{"formula": "the gas-phase protolysis CuCl + CH3OH → Cu(CH3O) + HCl", "xc": "PW6B95-D3(BJ)//ωB97X-D3(BJ)", "remark": "the same calculation in ωB97M-V missed its lab check on transition metals' reaction enthalpies", "enthalpy change from reactants to products at 298 K [kJ mol⁻¹]": 130.4}
{"formula": "clean TiN(100)", "case": "reaction [C4H9S]* + MoF6 → F* + [C4H9S]MoF5* at a full inhibitor layer of butanethiol (bound by BuSH → C4H9S* + ½ H2; 5.6 per nm²), supercell area of 1.78 nm²", "xc": "optB88-vdW//r2SCAN+rVV10", "remark": "not checked against measurements; other bonds change too; the reference layer relaxed to a lower form", "ΔE, separated reactants → separated products [eV]": 0.77}
{"formula": "reaction Ir(EtCp)(chd)* → Ir(cyclo[C(CHCH3)CHCHCHCH])(chd)* + H* on Ir(111)", "case": "chd: 1,3-cyclohexadiene", "xc": "rev-vdW-DF2", "remark": "this method puts whole depositions too far uphill", "reaction energy E_rxn, non-interacting separate adsorbates [eV]": -2.99}
{"formula": "C2* → 2 C* on the Hf/N-terminated HfN(100) surface", "xc": "rev-vdW-DF2", "remark": "the program warned about an electronic state", "length of the breaking C-C bond at the TS [Å]": 2.41, "magnitude of the TS imaginary frequency with the slab atoms held fixed [cm⁻¹]": 319, "q_ads(TS), net Bader charge [e]": -1.49, "ZPE difference between transition state and initial state [eV]": -0.05}
{"formula": "Mo(321) surface reaction step MoO2Cl2(s) + BH2(s) → MoO2Cl(s) + BH2Cl(s), with (s) denoting an adsorbed surface species", "xc": "r2SCAN+rVV10//rev-vdW-DF2", "remark": "the same calculation in rev-vdW-DF2 missed its lab check; only an estimate, as no saddle converged; further bonds break past the saddle", "ΔE‡ from the separately adsorbed reactants [eV]": 1.72}
{"formula": "the gas-phase ion-pair formation e⁻ + C(OH) → C⁺ + OH⁻ + e⁻", "xc": "B2GP-PLYP-D3(BJ)//ωB97X-D3(BJ)", "remark": "not checked against measurements", "thermochemical threshold at 0 K [eV]": 15.03}
{"formula": "InP", "sg": "No. 216", "case": "compressive loading in the [111] direction, uniaxial stress state", "xc": "r²SCAN", "length of the most stretched In–P bond at 22% compressive strain [Å]": 2.575, "length of the most stretched In–P bond at 23.1% compressive strain [Å]": 2.582, "length of the most stretched In–P bond at 24% compressive strain [Å]": 2.588, "length of the most stretched In–P bond at 26% compressive strain [Å]": 2.606}
{"formula": "gas-phase reaction SeH(NMe2) → SeH + NMe2", "xc": "a collision-limit estimate on PBE0-D3(BJ)", "remark": "not checked against measurements", "upper-limit estimate of log10(k_∞ / s⁻¹) at T = 200 °C": -3.1, "upper-limit estimate of log10(k_∞ / s⁻¹) at T = 300 °C": 0.6, "upper-limit estimate of log10(k_∞ / s⁻¹) at T = 400 °C": 3.1}
{"formula": "atomic O adsorbed on bare monoclinic ZrO2(-111)", "case": "coverage 0.75 per nm²", "xc": "RPA@PBEsol//r2SCAN+rVV10", "remark": "not checked against measurements", "adsorption energy (negative if bound) [eV]": -2.38}
{"formula": "polar orthorhombic (Pca21) Hf0.5Zr0.5O2 with Ce on 9.38% of the cation sites", "case": "fully relaxed, single Zr15Hf14Ce3O64 SQS", "xc": "PBEsol", "average clamped static dielectric constant": 26.4, "long-axis (a) static dielectric constant, strain-clamped": 22.9, "ε_b at fixed strain (static)": 28.4, "clamped static relative permittivity along the polar axis c": 28.0}
{"formula": "amorphous Ta2O5 with 4.7 OH per nm²", "case": "tetraisopropoxohafnium adsorbed, 1.27 nm² cell", "xc": "transition-state theory on ωB97M-V//r2SCAN+rVV10", "remark": "not checked against measurements; one patch of a glass that a learned potential made; the adsorbed molecule has a nearly broken bond; the slab has a lower form", "Arrhenius E_a for molecular desorption at 250 °C [eV]": 3.10, "log10 of the first-order rate constant for molecular desorption in s⁻¹ at 150 °C": -11.9, "log10 of the first-order rate constant for molecular desorption in s⁻¹ at 250 °C": -4.8, "log10 of the first-order rate constant for molecular desorption in s⁻¹ at 350 °C": -0.1, "log10 of the first-order rate constant for molecular desorption in s⁻¹ at 450 °C": 3.4}
{"formula": "4H-SiC", "case": "F substitutional on C complexed with a vacant C site (F_C–Va_C), 4H, q = +1, Cs symmetry", "xc": "RPBE at r2SCAN's lattice", "d(F–Si) at the defect [Å]": 1.658}
{"formula": "antipolar orthorhombic (Pbca) Hf0.5Zr0.5O2 with Gd on 3.12% of the cation sites, Sc on 3.12% of the cation sites and compensating vacancies on 1.56% of the O sites", "case": "stress-free, one quasi-random Hf15Zr15GdScO63 cell", "xc": "r2SCAN+rVV10", "Sc effective coordination number": 6.7, "average bond length l_av of Sc [Å]": 2.169, "O effective coordination number": 3.4, "average bond length l_av of O [Å]": 2.140}
{"formula": "gaseous AsO(OH)", "case": "name: hydroxooxoarsenic", "xc": "ωB97M-V without VV10//ωB97X-D3(BJ)", "remark": "not checked against measurements", "mean static electronic polarizability volume α′ [Å^3]": 5.23}
{"formula": "amorphous SiO2 with 4.1 OH per nm²", "case": "reaction [C6H4N3]* + Ru(tmm)(CO)3 → [C6H4N3]Ru(tmm)(CO)2* + CO (Ru(tmm)(CO)3 = tricarbonyl(trimethylenemethane)ruthenium) at a full inhibitor layer of benzotriazole (bound by benzotriazole + OH* → C6H4N3* + H2O; 2.1 per nm²), less one molecule per cell,, 1.45 nm² cell", "xc": "r2SCAN+rVV10", "remark": "an unconfirmed saddle; one patch of a glass that a learned potential made; the reference layer relaxed to a lower form; the slab has a lower form", "partial charge of the reacting N atom at the transition state from Bader analysis [e]": -0.66, "partial charge of the reacting Ru atom at the transition state from Bader analysis [e]": 0.86, "partial charge of the reacting C atom at the transition state from Bader analysis [e]": 1.14}
{"formula": "bare amorphous HfO2", "case": "etch step SOCl2(g) → Cl (on 1 Hf) + SOCl (on 1 Hf and 1 O) (SOCl2 breaking its S-Cl bond), 1.19 nm² cell", "xc": "r2SCAN+rVV10", "remark": "not checked against measurements; one patch of a glass that a learned potential made", "E_a from the adsorbed state [eV]": 0.32, "transition state energy with respect to the separated reactants [eV]": -1.08, "activation barrier in the reverse direction [eV]": 1.80}
{"formula": "a-InGaZnO4 (cooled at 3 K/ps) with interstitial F", "case": "site of a threefold-coordinated fluoride anion at charge -1, F bound to Ga at 1.93 Å and Zn at 2.12 and 2.23 Å, E_F at the bottom of the conduction band, with respect to ½F2", "xc": "HSE06", "remark": "a learned potential made the glass; not checked against measurements; one site in one model", "formation energy of the defect in the -1 charge state [eV]": -2.83}
{"formula": "neutral loss of O2CH on electron ionization of gaseous SnCl3(O2CH) (products: SnCl3⁺ + O2CH + 2 e⁻)", "xc": "B2GP-PLYP-D3(BJ)//ωB97X-D3(BJ)", "remark": "not checked against measurements", "thermochemical threshold at 0 K [eV]": 12.41}
{"formula": "surface reaction W(CO)4_ads → W(CO)3_ads + CO_ads over W(110)", "xc": "r2SCAN+rVV10//rev-vdW-DF2", "remark": "the same calculation in rev-vdW-DF2 missed its lab check; the barrier may be far too high, as the path may not begin at the reactant's lowest pose", "energy barrier for the surface reaction from the adsorbed initial state [eV]": 0.65}
{"formula": "amorphous indium gallium zinc oxide with an atomic ratio of In:Ga:Zn = 1:1:4", "case": "O atom (neighbours Zn at 1.89 Å (which has 4 O), Zn at 1.92 Å (4 O), Zn at 1.94 Å (4 O); 2.44 Å from the defect) at interstitial H (charge -1; as H on metal; nearest metals Zn at 1.7 Å, Zn at 1.8 Å, Zn at 2.4 Å, Zn at 2.6 Å and Zn at 2.6 Å)", "xc": "HSE06 on r2SCAN geometries", "remark": "such values missed their lab check; a learned potential made the glass; usually not the lowest form at this charge", "oxygen-17 quadrupolar coupling C_Q [MHz]": 4.41, "electric-field-gradient (EFG) asymmetry η": 0.34}
{"formula": "perovskite-phase SrTiO3 with Ba occupying 3 of the Sr sites in 4 formula units", "case": "minimum-energy configuration among those examined, at zero applied stress", "xc": "r2SCAN+rVV10", "remark": "not checked against measurements; a lower form of the perovskite cell exists", "excess energy over a mechanical mixture of 0.25 perovskite SrTiO3 and 0.75 perovskite BaTiO3 [meV per formula unit]": 22.8}
{"formula": "pristine Ru(0001)", "case": "reaction HfCl4 → HfCl3* + Cl* at a full inhibitor layer of CF3COOH (bound by CF3COOH → C2O2F3* + ½ H2; 6.3 per nm²), less one molecule per cell,, A = 1.57 nm², P = 10 Pa", "xc": "transition-state theory on optB88-vdW//r2SCAN+rVV10", "remark": "not checked against measurements; from a constrained structure, not a true saddle; includes a rearrangement of the surface; the inhibitors move aside, over an unknown barrier; the top may be a constrained point on the way into the layer; with estimated vibrations", "Arrhenius activation energy for reaction from the adsorbed state (250 °C) [eV]": 1.02, "base-10 logarithm of the unimolecular rate constant from the adsorbed state in s⁻¹ at 250 °C": 3.1, "log k_b (base 10, backward reaction, s⁻¹) at 250 °C": -1.4, "log10 of the reactive sticking coefficient at 250 °C": -10.3}
{"formula": "the gas-phase reaction AlH(CH3)Cl → AlCl + CH4", "xc": "PBE0-D3(BJ)", "remark": "the same calculation in ωB97M-V missed its lab check on main-group barriers", "activation enthalpy of an individual reaction step at 298 K [kJ mol⁻¹]": 319.8, "S(TS) − S(reactants) at 298 K and 1 bar, single step [J/(mol K)]": 0}
{"formula": "zinc-blende GaP", "sg": "F-43m", "case": "Mg on Ga's site, with the pure elements as reservoirs", "xc": "HSE06", "remark": "not checked against measurements", "midgap formation energy [eV]": 0.20, "stable charge state q at midgap E_F [e]": -1, "formation energy (charge -1, Fermi level at VBM) [eV]": 1.33}
{"formula": "3-hexyne adsorbed on bare RuO2(110)", "case": "coverage 0.85 × 10¹⁴ cm⁻², molecular state", "xc": "r2SCAN+rVV10", "remark": "the slab's magnetism is unchecked; the slab's magnetism is probably much exaggerated", "adsorbate charge state from Bader charge analysis (net charge, electron gain negative) [e]": 1.34, "adsorbate-induced work-function shift, Δφ [eV]": -1.15, "absolute net spin population of the adsorbate from Hirshfeld analysis [μB]": 0.08}
{"formula": "amorphous indium gallium zinc oxide with an atomic ratio of In:Ga:Zn = 5:1:3", "case": "O atom (bonded to 2 In and 1 Ga; 3.40 Å from the defect) at an O vacancy (charge +2; the missing O was bonded to 2 In and 1 Zn; nearest metals Zn at 2.0 Å, In at 2.4 Å, In at 2.5 Å, In at 3.4 Å and In at 3.5 Å)", "xc": "LAK on r2SCAN geometries", "remark": "such values missed their lab check; a learned potential made the glass", "oxygen-17 quadrupolar coupling C_Q [MHz]": 4.86}
{"formula": "hydrogen-terminated silicon (111) with one Si-H bond per top-layer atom", "case": "etch step (*Si)3Si• + Br2(g) → (*Si)3SiBr + Br(g) (the dangling bond taking Br from Br2), in-plane cell area of 1.15 nm²", "xc": "r2SCAN+rVV10", "remark": "not checked against measurements", "desorption energy E_des of the volatile product [eV]": 0.46}
{"formula": "LuB12", "sg": "Fm-3m", "case": "r2SCAN structure", "xc": "r2SCAN + Boltzmann transport with a constant relaxation time", "remark": "this method missed its lab check on Hall coefficients for a constant mean free path", "295 K ordinary Hall coeff. (low field, − for electrons, + for holes) [×10⁻¹⁰ m³/C]": -4.45}
{"formula": "HfO2 in the tetragonal P42/nmc structure with Al replacing 6.25% of the cations, charge-balanced by vacancies on 1.56% of the O sites", "case": "in-plane cell vectors of the polar phase's (001) plane scaled by +1% biaxial strain, own orientation of lowest energy, one special quasi-random Hf30Al2O63 cell", "xc": "r2SCAN+rVV10", "remark": "this method missed its lab check; the tetragonal cell is distorted, and is tetragonal only on average", "relative energy with respect to the ferroelectric Pca2_1 film [meV per formula unit]": 23.9}
{"formula": "gas-phase dissociation W(NtBu)(NMe2)⁻ → W(NtBu)⁻ + NMe2", "xc": "ωB97M-V//ωB97X-D3(BJ)", "remark": "not checked against measurements; a ground state's spin is unsure", "fragmentation energy at 0 K [eV]": 3.97}
{"formula": "pristine Al-terminated (111) surface of CsCl-type RhAl", "case": "primitive surface mesh", "xc": "PBEsol + Boltzmann transport", "remark": "the same calculation in r2SCAN missed its lab check on pure metals", "diffusivity of surface scattering, 1 - p (0 if perfectly specular)": 0.523, "resistivity increase due to surface scattering times film thickness, per surface, for thick films [μΩ cm nm]": 14.52, "non-specularity 1 − p of electron scattering, unrelaxed geometry (0 if specular)": 0.522, "resistivity increase due to surface scattering times film thickness, per surface, for thick films with specularity set to zero [μΩ cm nm]": 27.78}
{"formula": "amorphous indium gallium zinc oxide with an atomic ratio of In:Ga:Zn = 10:1:1", "case": "In atom (with a share of the trapped electrons; neighbours O at 2.11, 2.14, 2.26 and 2.27 Å; nearest metal In at 3.11 Å; 1.75 Å from the defect) at an O vacancy holding one H (charge -1; as H on metal; the missing O was bonded to 4 In; nearest metals In at 1.7 Å, In at 1.9 Å, In at 2.2 Å, In at 3.1 Å and In at 3.7 Å)", "xc": "r²SCAN", "remark": "not checked against measurements; a learned potential made the glass; it may ionize in a larger cell; metals trap two of the electrons, and in HSE06 such forms are almost never as stable as charge +1; without the cell's charged background, about 0.2 eV higher per unit of positive charge; with the core hole its sign may differ", "initial-state In 1s binding energy relative to the average for indium in the defect-free film [eV]": 0.04, "In 1s binding energy shift without final-state effects, relative to the same atom in the absence of the defect [eV]": 0.22}